First-principles data

Sr3V2O5H2 (space group No. 71), N_O (site 1 of 3), doped with 5% nitrogen; r2SCAN (remark: not the ground state); lattice constant a 3.657 Å; lattice constant b 3.892 Å; lattice constant c 20.73 Å; mean distance from the doped site to its 2 nearest neighbours 1.864 Å; change in volume per atom -0.127 %
La8GeSe4S3 (space group R-3m), Br substituting for Se (site 2 of 2), 12.5% Br; r2SCAN; lattice constant a 8.529 Å; lattice constant c 21.20 Å; mean distance from the doped site to its 6 nearest neighbours 3.206 Å; change in volume per atom 0.281 %